Calculations on the band of the O-H stretch of hydrogen-bonded OH bonded to Si (the lower in wavenumber of 2 such; one mode per cell) at the reacting site after the step O-H* + SiH3(NiPr2) → O-SiH3* + HNiPr2 on amorphous SiO2 surface model (OH coverage = 4.1 nm⁻²) (1.5 nm² cell) with r²SCAN+rVV10 (remark: not checked against measurements; one small patch, and a learned potential made the glass; the product may have lower forms) yield an infrared intensity (per cell, field normal to the surface) of 0.0 km/mol.
With GGA-PBEsol, we obtain for the band of the rock of GeH2 bonded to two Ge (mixed with the rock of GeH2 bonded to Ge; one mode per cell) at the reacting site after the step Ge2H6(g) → Ge2H5* + H* (at neighbouring atoms of two dimers in one row (bare Si and bare Ge)) on bare Si(001)-2×1 (2.4 nm² cell) (remark: not checked against measurements; the product may have lower forms; less sure, as it couples to atoms that were held) an infrared intensity (per cell, field normal to the surface) of 0.0 km/mol.